Compound & Space group & Case & Functional & Remark & Result & lab value \\
\hline
(As4S6)(S8)3 & R3 & - & r2SCAN+rVV10 & - & formation energy -0.01 eV/atom & - \\
Ra2CdO3 & Immm & - & r2SCAN+rVV10 & - & density 8.46 g/cm³; energy above competing phases 53 meV/atom; cohesive energy 4.33 eV/atom & - \\
CaSn2Ru(SO4)6 & R3 & - & r2SCANh & - & volume 14.6 Å³/atom & - \\
VReSi4 & P6422 & (0001) surface & r2SCAN & may be polar & surface energy 1.96 J/m2 & - \\
MgBe2Se3 & Imm2 & - & HSE06 & - & calculated least direct gap 3.60 eV & - \\
Y2MnIr5B2 & P4/mbm & - & r2SCAN & with spin-orbit coupling & energy above competing phases 42 meV/atom & - \\
KCuMgSnS4 & P31 & - & HSE06 & - & net magnetic moment 0.00 μB/atom & - \\
K2NbSbO6 & Fm-3m & - & r2SCAN & - & formation energy -2.27 eV/atom & - \\
CaAg5BeAl5Te12 & C2 & - & HSEsol & - & net magnetic moment 0.00 μB/atom & - \\
MgCd2ZnGe4N8 & Pc & (010) slab & band alignment (HSE06, as a correction to r2SCAN+rVV10) & - & margin for making hydrogen at pH 7 by HSE06 0.78 eV; margin for making oxygen at pH 7 by HSE06 1.08 eV; limiting margin for splitting neutral water by HSE06 at the most stable face 0.78 eV & - \\
Mn4AlSb4 & I4/m & - & r2SCAN & - & net magnetic moment 1.67 μB/atom & - \\
Er3Ru2GaGe2 & Cmcm & - & r2SCAN & - & formation energy -0.76 eV/atom & - \\
K7CuTa8O24 & P4mm & - & r2SCAN & - & bulk modulus 183 GPa & - \\
Cs10LiCu4Nb4AsTe20 & C2 & - & r2SCAN+rVV10 & - & formation energy -0.80 eV/atom & - \\
Ca6MnN5 & P63/mcm & - & r2SCAN & - & volume 16.9 Å³/atom & - \\
CuCo2O3(OH) & Pmn21 & - & r2SCAN+U & - & shear modulus 70 GPa; Young's modulus 185 GPa & - \\
CuGa3O5 & P-6m2 & - & r2SCAN+U+rVV10 & - & calculated band gap 1.37 eV & - \\
ZrNbGaGe3 & C2 & - & r2SCAN & - & volume 17.1 Å³/atom & - \\
Hg2Zn2TeSe3 & C2 & - & r2SCAN+rVV10 & - & density 6.93 g/cm³; energy above competing phases 47 meV/atom; cohesive energy 2.39 eV/atom & - \\
Cd5OS4 & I-4m2 & neutral Cd vacancy & r2SCAN & - & change of the net moment by a vacancy 0.00 μB & - \\
Ba15CuW7ReO40 & Cm & - & HSE06 & - & formation energy -2.60 eV/atom & - \\
Sc13Hf15N29 & Cm & - & r2SCAN+rVV10 & - & net magnetic moment 0.00 μB/atom & - \\
P2Te3 & P21/c & H interstitial & the study of a defect (r2SCAN+rVV10, against HSE06's band edges) & - & defect's formation energy in mid-gap, under the growth that favours it 1.13 eV & - \\
BaO & P63/mmc & - & r2SCAN & - & formation energy -2.72 eV/atom & BaO (NaCl type, Fm-3m): formation enthalpy = -553.5 kJ/mol, or -2.868 eV/atom (298 K) \\